DFT results

orthorhombic C4H11Br2N (space group Pnma, no. 62) by r²SCAN+rVV10 => hole effective mass along b 7.0 m0, hole mass along the a-axis 12 m0, m*h,∥c 14 m0
monoclinic La6Ge2AsTe3 (space group C2/m, no. 12) by r²SCAN+rVV10 => plasma frequency ωp 2.60 eV, square root of the mean-square Fermi velocity 5.91 ×10⁵ m/s, λ × ρ0 43.6 ×10⁻¹⁶ Ω m², ωp,min 2.40 eV, maximum plasma frequency 2.75 eV, ρλ product along the best axis 38.8 ×10⁻¹⁶ Ω m²
orthorhombic V4CAs2 (space group Pbam, no. 55) by r²SCAN => V 3d partial density of states at the Fermi level per eV per V atom 0.84, C 2p partial density of states at the Fermi level per eV per C atom 0.064, As 4s partial density of states at the Fermi level per eV per As atom 0.009, As 4p partial density of states at the Fermi level per eV per As atom 0.097
Pd2TeSe3 (space group C2/m) by r²SCAN+rVV10 => L* 88, CIELAB a* -2, CIELAB yellow-blue coordinate b* 1, CIELAB chroma 2
tetragonal barium silver phosphide (BaAgP) (space group I41md, no. 109) by r²SCAN+rVV10 shifted to the HSE06 gap => no(589 nm) 3.77, RI at 589 nm (along c) 4.73
rhombohedral intermetallic CuAu4Zn2Al (space group R-3m, no. 166) by r²SCAN => C11 204 GPa, C12 122 GPa, C13 101 GPa, C33 212 GPa, C44 22.0 GPa, C14 -24.8 GPa
VMoO5 (space group P1) by r²SCAN+U+rVV10 => minimum V–O interatomic distance 1.60 Å, minimum Mo–O interatomic distance 1.69 Å
orthorhombic intermetallic Ca6RhPt (space group Amm2, no. 38) by r²SCAN+rVV10 => unscreened intraband plasma energy 2.76 eV, minimum unscreened plasma energy over polarizations 2.40 eV, lowest plasmon frequency 9.58 eV, Q_LSP (−ε′/ε″) at 633 nm 0.68, fraction of incident sunlight absorbed by an opaque specimen 39 %, visible transmittance T_vis at a film thickness of 10 nm 44 %
tetragonal manganese rhodium tantalum oxide (MnRhTaO6) (space group P42nm, no. 102) by r²SCAN+U => calculated minimum vertical gap between the valence and conduction bands 1.01 eV, calculated SOC-corrected band gap 0.89 eV
tetragonal barium manganese palladium arsenide (Ba2MnPd3As4) (space group P-4m2, no. 115) by r²SCAN => C11 128 GPa, C12 49.5 GPa, C13 58.3 GPa, C33 109 GPa, C44 48.4 GPa, C66 26.9 GPa
monoclinic nickel germanide (Ni6Ge5) (space group C2/m, no. 12) by r²SCAN => product of resistivity and electron mean free path along the least favourable axis 27.4 ×10⁻¹⁶ Ω m²
Y3Al (space group Pm-3m) by r²SCAN => V/N 27.6 Å^3/atom
orthorhombic CaCm2H8 (space group Immm, no. 71) by HSE06 => calculated bandgap energy 0.97 eV
tetragonal barium strontium lead fluoride (BaSr2PbF8) (space group I4/mmm, no. 139) by r²SCAN => minimum Sr–F interatomic distance 2.53 Å, minimum Pb–F interatomic distance 2.57 Å, minimum Ba–F interatomic distance 2.64 Å
tetragonal intermetallic Ti2FePt (space group P4/mmm, no. 123) by r²SCAN => L* 76, CIELAB a* 4, CIELAB yellow-blue coordinate b* 4, CIELAB chroma 5
tetragonal intermetallic Ca2RhGa12 (space group P4/mmm, no. 123) by r²SCAN => wavelength of the dip in reflectivity 660 nm, R at the reflectance dip 56 %
tetragonal intermetallic CuInGa5 (space group P4/mmm, no. 123) by r²SCAN => electronic DOS at the Fermi energy 0.39 per eV per atom
LiPdF4 (space group P21/c) by r²SCAN shifted to the HSE06 gap => static index of refraction (electronic only) 1.84, high-frequency dielectric constant 3.39, optical constant n at 589 nm 1.95, long-wavelength birefringence 0.097, birefringence value (Δn) at λ = 589 nm 0.195, reciprocal dispersive power 7.9
monoclinic Sr6Bi2NSe (space group P21/c, no. 14) by r²SCAN+rVV10 => occupation n_6s per Bi atom 1.8, centroid of the occupied Bi 6s PDOS (EF = 0) -11.38 eV, occupation n_6p per Bi atom 4.8, centroid of the occupied Bi 6p PDOS (EF = 0) -2.82 eV, occupation n_2p per N atom 4.9, centroid of the occupied N 2p PDOS (EF = 0) -2.98 eV
monoclinic rubidium sodium lead oxide (RbNaPbO3) (space group C2/c, no. 15) by r²SCAN => minimum Pb–O interatomic distance 2.03 Å, minimum Na–O interatomic distance 2.27 Å, minimum Rb–O interatomic distance 2.98 Å
triclinic intermetallic Ni7Pt4 (space group P-1, no. 2) by r²SCAN => Bader partial charge averaged over Ni sites 0.28 e, Bader partial charge averaged over Pt sites -0.49 e
Na3Np4O12 (space group C2/c) by r²SCAN => V/N 14.9 Å^3/atom
Sc4MgAgIn2 (space group R-3m) by r²SCAN => absorption cross section per particle volume (C_abs/V) for a small sphere immersed in water, 400 to 700 nm 20 μm²/μm³, absorption cross section per particle volume (C_abs/V) for a small sphere immersed in water, 700 to 1350 nm 5.1 μm²/μm³
monoclinic intermetallic Co2Ni8Ir (space group C2/m, no. 12) by r²SCAN => V/N 11.0 Å^3/atom